Compound  Space group  Case  Theory  net unpaired spin on all hafnium atoms combined [electrons]  net unpaired spin on all oxygen atoms combined [electrons]  net unpaired spin on all technetium atoms combined [electrons]
monoclinic HfO$_2$  P2$_1$/c, #14  substitutional technetium impurity at the hafnium site, charge state +1, total spin 1, approximate point group C1  r²SCAN on HSE06 geometries  0.03  0.41  1.56